Calculated properties

Bi<sub>2</sub>IrCoO<sub>6</sub> (space group P4mm) by DFT-PBE → net magnetic moment 0.32 μB per atom
W4Ti3 (space group I4mm) by DFT-r2SCAN → net magnetic moment 0.34 μB per atom
WMo2ReSe8 (space group P-6m2, hexagonal), +2% biaxial strain parallel to (0001) by PBE+D3(BJ) → net magnetic moment 0.04 μB per atom
Th2MnN3 (space group C2/m) by DFT-PBEsol → net magnetic moment 0.00 μB per atom
Pt<sub>2</sub>RuIrSi<sub>4</sub> (space group Pm), pressurized to 12 GPa by PW91 → net magnetic moment 0.00 μB per atom
Mn<sub>2</sub>PI (space group P3m1) by rev-vdW-DF2 (remark: not the ground state) → net magnetic moment 2.21 μB per atom
NiCdO<sub>4</sub> (space group Amm2) by DFT-PBEsol → net magnetic moment 0.03 μB per atom
FeNiB (space group Amm2), uniaxial [001] strain of +1.5%, laterally clamped by DFT-PBE → net magnetic moment 0.68 μB per atom